Simulation summary

1. magnesium selenide (space group P63/mmc): HSEsol magnetic moment 0.00 μB/atom
2. In3N2 (space group P3m1): r2SCAN+rVV10 magnetic moment 0.00 μB/atom
3. Pt3Sc2Ca (space group P4/mmm): DFT (r2SCAN) magnetic moment 0.00 μB/atom
4. manganese orthogermanate (space group Imma): r2SCAN+U magnetic moment 0.00 μB/atom
5. titanyl nitrate (space group Cmc21): r2SCAN+U+rVV10 magnetic moment 0.00 μB/atom
6. Mo6YLiS8 (space group P-1): r2SCAN+rVV10 magnetic moment 0.00 μB/atom
7. ZrGe8Si3Se24 (space group P1): r2SCAN+rVV10 magnetic moment 0.00 μB/atom
8. Nb2Ti2Mg5C3O6 (space group P63/mmc): DFT (r2SCAN) magnetic moment 0.00 μB/atom
9. CoZrGe (space group Pnma): DFT (r2SCAN) magnetic moment 0.00 μB/atom
10. Mg2B2O5 (space group P21/c): DFT (r2SCAN) magnetic moment 0.00 μB/atom
11. Mo5P6 (space group Pm): DFT (r2SCAN) magnetic moment 0.00 μB/atom
12. Be3AgNi8Si4 (space group Pm-3m): DFT (r2SCAN) magnetic moment 0.00 μB/atom
13. Nb16Ca6RbO32 (space group P2): DFT (r2SCAN) magnetic moment 0.00 μB/atom
14. Ta2CCl (space group R-3m): DFT (r2SCAN) magnetic moment 0.00 μB/atom
15. AlCd2Pd2 (space group I4/mmm): DFT (r2SCAN) magnetic moment 0.00 μB/atom
16. GdAg24InAl6F48 (space group P-1): r2SCANh (remark: the magnetic order is undecided) magnetic moment 0.09 μB/atom
17. Ca3Cd2O4(OH)F (space group R-3m): HSE06+D3 magnetic moment 0.00 μB/atom
18. bismuth titanate (space group I-43d): r2SCANh magnetic moment 0.00 μB/atom
19. Nb5Se8 (space group P63/mmc): r2SCAN+rVV10 magnetic moment 0.11 μB/atom
20. LaBaNaSiO5 (space group Ima2): DFT (r2SCAN) magnetic moment 0.00 μB/atom
21. InCl (space group P4/nmm): r2SCAN+rVV10 magnetic moment 0.00 μB/atom
22. Al4Ni3YO12 (space group Im-3): DFT (r2SCAN) magnetic moment 0.15 μB/atom
23. barium dititanate (space group C2): DFT-PBEsol magnetic moment 0.00 μB/atom
24. Cu3LaAs2 (space group C2/m): DFT (r2SCAN) magnetic moment 0.00 μB/atom
25. Pd17Se15 (space group Pm-3m): DFT (r2SCAN) magnetic moment 0.00 μB/atom
26. Al8B4C3 (space group R-3c): DFT (r2SCAN) magnetic moment 0.00 μB/atom
27. BaIr2Zn3 (space group P6/mmm): DFT (r2SCAN) magnetic moment 0.00 μB/atom
28. Ga4Co3Mn (space group Im-3m): OFR2 (remark: the magnetic order is undecided) magnetic moment 0.07 μB/atom
29. Ni3Mg2Li (space group P63/mmc): DFT (r2SCAN) magnetic moment 0.00 μB/atom
30. Ga3CuNd2 (space group P6/mmm): DFT (r2SCAN) (remark: 4f moments left out) magnetic moment 0.00 μB/atom
31. Ga5Pt3Ge (space group P3m1): DFT (r2SCAN) magnetic moment 0.00 μB/atom
32. Ir9O (space group P21/m): DFT (r2SCAN) magnetic moment 0.00 μB/atom